{"compound": "wurtzite GaN(0001) thin film sandwiched between RhAl(110) electrodes under short-circuit conditions", "system": "8 cation planes thick, CsCl-type RhAl strained to fit the film, abrupt single-domain model, at the interface that the polarization points away from", "method": "r2SCAN+rVV10", "remark": "not checked against measurements; the electrode is strained by up to 7.4%", "areal number density of film Ga to electrode Al contacts [per nm²]": 2.3, "shortest Ga(film)–Al(electrode) distance [Å]": 2.70, "mean contact distance between the film's gallium and the electrode's aluminum atoms [Å]": 2.70, "areal number density of film Ga to electrode Rh contacts [per nm²]": 4.6, "shortest Ga(film)–Rh(electrode) distance [Å]": 3.03, "mean contact distance between the film's gallium and the electrode's rhodium atoms [Å]": 3.03}